Simulation summary

| Compound | System | Theory | Remark | O 1s core-level shift (CLS) from the mean O binding energy in the pristine film [eV] |
|---|---|---|---|---|
| low-density amorphous structure of InGaZnO4 at 4.75 grams per cubic centimetre | O atom (of a hydroxyl; neighbours Ga at 1.94 Å (which has 4 O), Zn at 2.07 Å (4 O), Zn at 2.44 Å (5 O); H at 0.990 Å; 0.99 Å from the defect) at interstitial H (charge -1; as a hydroxyl; nearest metals Ga at 2.4 Å, Ga at 2.5 Å, Zn at 2.5 Å, Zn at 3.2 Å and In at 3.4 Å) | HSE06 ΔSCF on r2SCAN geometries | a learned potential made the glass; metals trap two of the electrons, and in HSE06 such forms are almost never as stable as charge +1; includes a lasting rearrangement of the glass; without the cell's charged background, about 0.2 eV higher per unit of positive charge | 1.54 |